Computed values

| Compound | Space group | Case | Method | Mean outward shift of the defect site's first shell of neighbours [Å] | Largest shift of a host atom [Å] |
|---|---|---|---|---|---|
| Ga3AlO6 | R3 | neutral Al vacancy, 40-atom cell | r2SCAN | 0.190 | 0.311 |